First-principles data

crystal; space group; system; method; remark; result
GdCo4B4; P42/nmc; -1.2% uniaxial strain along [110]; PBE; -; average lateral strain 0.297 %
Mo2SeS3; -; 2D form, uniaxially strained by +1.6% along a shortest lattice vector; HSE06@PBE; -; theoretical band gap Eg 2.17 eV
trigonal Ge5Si7; P3m1; -; r²SCAN; -; "elastic stiffness constant C33 208.8 GPa; elastic stiffness constant C44 50.49 GPa; Poisson's ratio from the Hill-averaged bulk and shear moduli 0.204; HV (empirical estimate) 9.637 GPa; aggregate compressional wave velocity VP 6.845 km s⁻¹; S-wave velocity of the polycrystalline material 4.176 km s⁻¹"
trigonal Al4B2N3Sb3; P3m1; -; LDA; -; D(E) averaged from about 0.4 eV below to about 0.4 eV above EF 0.227 states/eV per atom
orthorhombic ThPd; Pnma; (001) in-plane biaxial strain of +1.5%; SevenNet-0 (machine-learned potential); -; "strain energy 1.074 meV atom⁻¹; average in-plane stress (tensile positive) 0.444 GPa"
hexagonal SnGe3I8; P-6m2; -; HSE06@PBE; -; theoretical band gap Eg 1.71 eV
cubic Ru2FePb; Fm-3m; -; AM05; -; volume per atom 15.0 Å³/atom
orthorhombic Nb2MnSi6; C222; (001) in-plane biaxial strain of +2%; PBE; -; "unit-cell parameter a 4.725 Å; cell length b 8.383 Å; unit-cell edge length c 6.475 Å; D_calc 5.299 g/cm3; average nearest-neighbor distance 2.521 Å; minimum distance from Nb to its nearest neighbors 2.562 Å"
hexagonal W3MoSe8; P-6m2; +1% strain applied along the [11-20] axis; r2SCAN+rVV10; doubtful; conduction-band effective mass 0.57 m0
Hg4Se3S; P-43m; -1.2% biaxial strain in the (001) plane; PBEsol; -; "strain energy 0.989 meV atom⁻¹; average in-plane stress (tensile positive) -0.472 GPa"
orthorhombic Pb3CdSn2S6; Cmmm; -; WC; -; D(E) averaged from about 0.4 eV below to about 0.4 eV above EF 0.048 states/eV per atom
Ca2Au2Pb; P4/mbm; -1% uniaxial strain along [110]; r²SCAN; -; theoretical band gap Eg 0.00 eV
monoclinic Hf3ZrS8; C2/m; +3% strain applied along the [001] axis; PBE+D3(BJ); -; conduction-band effective mass 0.56 m0
WTiO4; Cmmm; +1.2% uniaxial strain along [001]; PET-OMat-S (machine-learned potential); doubtful: it relaxed to a cell whose proportions differ from the given one's by over 8%; "strain energy 1.330 meV atom⁻¹; uniaxial stress (tension positive) 2.925 GPa"
orthorhombic MnNiF4; Cmmm; (100) in-plane biaxial strain of +2.25%; HSE06; -; theoretical band gap Eg 4.02 eV
tetragonal BaIn4Si3; P4/mmm; -; PBE; -; volume per atom 26.4 Å³/atom